Calculated properties

Formula & Space group & Case & Method & Remark & Result \\
\hline
Ti$_2$AlC & P6$_3$/mmc, no. 194 & Ir on the C site & DFT (r2SCAN) & - & net Bader charge of iridium -2.82 e; μ(Ir) 0 Bohr magnetons; relaxation volume 20.5 Å3; nearest Ir–Ti separation 2.26 Å; nearest Ir–Al separation 2.74 Å \\
Si & - & In–Fe complex (In$_{Si}$–Fe$_{i}$), lowest formation energy configuration for each q & hybrid DFT (HSE06) & - & formation energy relative to the unstrained crystal at -1.5% hydrostatic volume strain, charge +1, Fermi energy at the valence band edge 171 meV; formation energy relative to the unstrained crystal at +1.5% hydrostatic volume strain, charge +1, Fermi energy at the valence band edge -166 meV; change in defect formation energy at -2% biaxial strain in the (001) plane, most favorable orientation, charge state +1, Fermi level at the VBM 317 meV; change in defect formation energy at +2% biaxial strain in the (001) plane, most favorable orientation, charge state +1, Fermi level at the VBM -145 meV; formation enthalpy change of the defect in charge state +1 with uniaxial loading along [110] to -1% strain, preferred orientation, Fermi energy at the valence-band edge 100 meV; formation enthalpy change of the defect in charge state +1 with uniaxial loading along [110] to +1% strain, preferred orientation, Fermi energy at the valence-band edge -40 meV \\
Cu2O & Pn-3m & Re on Cu's site & r2SCAN with HSE06 band edges & - & zero-phonon line (ZPL) for hole capture at q = 0 1.23 eV; Franck–Condon relaxation energy on hole trapping by the 0 charge state 0.10 eV; spectral width of the emission at T = 300 K (h⁺ capture, initial q = 0) 0.17 eV \\
La$_2$Si$_2$O$_7$ in the amorphous state & - & reaction La-O + HBr → La-Br + H-O of one molecule with one La-O bond, one scissile bond of 2.41 Å picked for a low-energy TS, attacked La centre bearing 7 O, departing O bearing 1 Si and 2 La at 97° and 121° to the scissile bond & rev-vdW-DF2 on r2SCAN+rVV10 geometries & the same calculation in r2SCAN+rVV10 missed its lab check on reaction energies; a learned potential made the glass; other bonds change too; the search is unsure in glasses with a metal; the molecule falls apart with no barrier; the attacked bond doesn't fully break & ΔE$_r$ with respect to the isolated gas molecule and the empty glass host (exothermic if < 0) -1.21 eV \\
a-InGaZnO (In:Ga:Zn = 1:1:2) & - & Zn atom (bonded to 4 O; 3.53 Å from the defect) at an O vacancy holding one H (charge -1; as H on metal; the missing O was bonded to 1 In and 3 Zn; nearest metals Zn at 1.7 Å, In at 1.8 Å, Zn at 2.2 Å, Zn at 2.5 Å and Zn at 3.5 Å) & DFT (r2SCAN) & such values missed their lab check; a learned potential made the glass; it may ionize in a larger cell; metals trap two of the electrons, and in HSE06 such forms are almost never as stable as charge +1 & ⁶⁷Zn quadrupolar coupling constant C_Q -14.8 MHz; η$_Q$ 0.45 \\
NbC & Fm$\bar{3}$m, no. 225 & N interstitial, NH$_3$ and H$_2$ partial pressures of 1 bar each, compound formation neglected & RPBE on rescaled r2SCAN geometries & not checked against measurements; the defect's cell may have distorted, which slightly raises its energy & log10 of the nitrogen solubility (atoms per host atom) at 100 °C -59.4; log10 of the nitrogen solubility (atoms per host atom) at 400 °C -31.8; log10 of the nitrogen solubility (atoms per host atom) at 800 °C -18.8 \\
a-InGaZnO (In:Ga:Zn = 1:3:2) & - & O atom (bonded to 2 Ga and 1 Zn; 3.02 Å from the defect) at an O vacancy (charge 0; the missing O was bonded to 1 Ga and 3 Zn; nearest metals Zn at 1.2 Å, Ga at 1.4 Å, Zn at 3.0 Å, Zn at 3.2 Å and Ga at 3.2 Å) & HSE06 on r2SCAN geometries & such values missed their lab check; a learned potential made the glass; includes a lasting rearrangement of the glass & nuclear quadrupole coupling constant C_Q of ¹⁷O 4.23 MHz \\
amorphous Al$_2$O$_3$ film on amorphous In$_3$GaZn$_2$O$_8$ & - & O atom (bonded to 2 Al at 1.93 to 1.98 Å, 1 Zn at 1.98 Å and 1 In at 2.18 Å; 3.0 Å from the defect's centre; 0.5 Å into the amorphous In3GaZn2O8 from the interface) at an In vacancy with added H (charge -2; 2.3 Å into the amorphous In3GaZn2O8 from the interface) in a stack & HSE06 ΔSCF & atoms' shifts narrowly missed their lab check; one small model of the interface; includes a wider rearrangement of the stack; atoms move off their sites & XPS binding-energy shift of O 1s from the same atom's defect-free value -0.21 eV \\
interstitial H in amorphous SnO2 & - & 156-atom sample no. 2 & DD-PBE0 + transition-state theory with r2SCAN prefactors & a learned potential made the glass; the activation energy is too high, to judge by measurements on In-Ga-Zn oxides & activation energy for defect diffusion (charge +1, 100–400 °C) 1.61 eV; log10 of the Arrhenius prefactor of the diffusivity in cm²/s for charge +1 between 100 and 400 °C -0.8 \\
reaction MoCp(CO)2* → Mo(CO)2* + (Cp)* on Mo(110) precovered with 11.4 O per nm² & - & simulation cell of 1.75 nm² in the surface plane & r2SCAN+rVV10//rev-vdW-DF2 & the same calculation in rev-vdW-DF2 missed its lab check on clean surfaces' barriers; the layer rearranges into a higher form than its reference, and a lower one may exist; the layer has a lower arrangement that the search missed; the barrier may be far too high, as the path may not begin at the reactant's lowest pose; the surface itself rearranges; the saddle is mainly another motion than the bond's breaking & reverse activation barrier from the separately adsorbed products 1.61 eV \\
Co atom dissolved interstitially in amorphous Al$_2$SiO$_5$ & - & charge state -1, E$_F$ at midgap, averaged over the lowest-energy site of each cell & DFT (r2SCAN) & not checked against measurements; a learned potential made the glass & solution energy relative to bulk Co 3.73 eV; solution energy with a gas-phase Co atom as reference -0.89 eV \\
β-Ga$_2$O$_3$ & C2/m, no. 12 & Ca–N complex (Ca$_{Ga}$–N$_{O}$), charge +3, spin 1/2, on the O site with 3 Ga at a mean 1.91 Å and the Ga site with 6 O at a mean 2.00 Å, about C1 symmetry, nucleus: N with 2 O at 1.33 to 1.36 Å and 1 Ga at 2.24 Å, part of the defect and with the most spin & PBEsol on HSE06 geometries & - & isotropic hyperfine parameter A$_{iso}$ of ¹⁴N 25.7 MHz; nitrogen-14 anisotropic hyperfine parameter (A∥ − a)/2 33.7 MHz; ¹⁴N quadrupole coupling constant e²qQ/h 4.48 MHz; atomic spin population (Voronoi partitioning) 0.571 electrons \\